MgSi2O5(010) slab (Cmme, No. 67) / r²SCAN / surface energy γ: 1.08 J/m^2
WCo2Zn intermetallic (Fm-3m, No. 225), (331) facet / r²SCAN / surface energy γ: 2.89 J/m^2
ordered AlSe0.5S0.5(0001) slab (R3m, No. 160) / r²SCAN / surface energy γ: 0.03 J/m^2
Pb2HfS4 (Pbam), (201) surface / r2SCAN+rVV10 / surface energy γ: 0.43 J/m^2